Simulation summary

β-cristobalite silicon(IV) oxide (space group I-42d) / PBEsol / bulk modulus 22 GPa [experiment: SiO2 (amorphous, fused silica): bulk modulus = 37 GPa (298 K, adiabatic)]